First-principles data

crystal; space group; system; functional; result
Sr₀.₅Ca₀.₅V₃O₇; Pnma; random mixed crystal; r2SCAN+U; "average nearest-neighbor distance d(Sr–O) 2.53 Å; average nearest-neighbor distance d(Ca–O) 2.44 Å"
Pt₀.₇₅Pd₀.₂₅S; P4₂/m; random mixed crystal; DFT (r2SCAN); "average nearest-neighbor distance d(Pt–S) 2.34 Å; average nearest-neighbor distance d(Pd–S) 2.35 Å"
LuV₀.₂₅Fe₀.₇₅O₃; Pnma; random mixed crystal; r2SCAN+U; "average nearest-neighbor distance d(V–O) 2.01 Å; average nearest-neighbor distance d(Fe–O) 2.02 Å"
CuGa₀.₂₅B₀.₇₅Se₂; I4̄2d; random mixed crystal; DFT (r2SCAN); "average nearest-neighbor distance d(Ga–Se) 2.39 Å; average nearest-neighbor distance d(B–Se) 2.10 Å"
SnS0.9Te0.1; Pnma; random alloy; r2SCAN+rVV10; "average nearest-neighbor distance d(Sn–S) 2.64 Å; average nearest-neighbor distance d(Sn–Te) 2.93 Å"
Pb₀.₄₉₁Sr₀.₅₀₉S; Fm3̄m; random mixed crystal; r2SCAN+rVV10; "average nearest-neighbor distance d(Pb–S) 3.00 Å; average nearest-neighbor distance d(Sr–S) 2.99 Å"
B₀.₉₆₇Ga₀.₀₃₃P; P6₃mc; random mixed crystal; DFT (r2SCAN); "average nearest-neighbor distance d(B–P) 1.97 Å; average nearest-neighbor distance d(Ga–P) 2.21 Å"
Co0.5Mg0.5CrO4; Cmcm; random alloy; r2SCAN+U; "average nearest-neighbor distance d(Co–O) 2.08 Å; average nearest-neighbor distance d(Mg–O) 2.09 Å"